compound	space group	method	formation energy per atom [eV/atom]
Ge2Si3	P6_3/mmc, No. 194	rMS-RPBEl	0.4